Calculated properties

Crystal & Case & Theory & Remark & X-ray absorption onset E$_{onset}$ at the O K edge (0.25 Mb criterion) [eV] & Center of mass of the O K-edge XAS spectrum between 528 and 548 eV [eV] & Photon energy of the 1st of 3 absorption maxima at the oxygen K edge [eV] & O K-edge absorption peak energy (2nd of 3 peaks) [eV] & Position of the 3rd of 3 oxygen K-edge X-ray absorption peaks [eV] \\
\hline
amorphous InGaZnO$_4$ & O atom (neighbours Ga at 1.86 Å (which has 5 O), Zn at 1.93 Å (4 O), Zn at 1.98 Å (5 O)), defect-free quenched configuration #6, spectral broadening 1 eV, measured ZnO peak used as the energy calibration standard & r²SCAN with a full core hole & such values missed their lab check; a learned potential made the glass & 531.86 & 538.58 & 534.2 & 540.2 & 545.8 \\